DFT results

[r²SCAN+rVV10] a-ZnSnO₃, reaction Sn-O + HF → Sn-F + H-O of one molecule with one Sn-O bond, one bond chosen for a low-lying TS, d(Sn–O) = 2.05 Å, ∠Sn–O–Sn = 109° and 144° from this bond, 6 O on the attacked Sn, 3 Sn on the leaving O (remark: not checked against measurements; a learned potential made the glass; the search is unsure in glasses with a metal; the energy may include a settling of the glass): ΔE(free molecule + empty glass → pre-reaction complex) = -0.37 eV
[r2SCAN meta-GGA] Hf at the bcc Mo Σ9 (221)[11̄0] symmetric tilt GB, Mo substitutional site, 1.1 Å off the boundary plane, 1 solute/0.89 nm² (remark: this method missed its lab check): E_seg relative to a substitutional site in bulk Mo (negative if bound) = -0.41 eV
[PBEsol ΔSCF on r²SCAN+rVV10 geometries] a-SiO₂ (4.1 F/nm²), N atom (bonded to 3 C; one of 2 alike) of intact adsorbed 1,3-dimethylimidazol-2-ylidene, adsorbate coverage of 0.69 per nm² (remark: its lab check passed, but had no case like this; one small patch, and a learned potential made the glass; the surface is metastable, as it has a lower form): N 1s core-level binding energy (CLBE, from the surface's pre-adsorption vacuum level, aligned to one measured peak) = 407.32 eV
[rev-vdW-DF2//r²SCAN+rVV10] clean Si(111) 2×2 surface with Si adatoms, reaction Si(SiH3)4(g) → Si(SiH3)3* + SiH3* (dissociative adsorption; Si(SiH3)3 goes to the Si adatom and SiH3 to the Si rest atom) at an adatom and the nearest rest atom (bare Si and bare Si), slab model with a 1.54 nm² lateral cell (remark: not checked against measurements): adsorption energy before reaction, E(adsorbed) − E(separated) = -0.64 eV, energy change on going from the separated reactants to the product = -2.26 eV